Simulation summary

C4H12Cl2FeO4 [P2_1/c, monoclinic]; r²SCAN+rVV10; distance between the nearest hydrogen and oxygen atoms 0.98 angstrom; distance between the nearest hydrogen and carbon atoms 1.09 angstrom; distance between the nearest carbon and oxygen atoms 1.44 angstrom; distance between the nearest iron and oxygen atoms 2.07 angstrom; distance between the nearest hydrogen and chlorine atoms 2.13 angstrom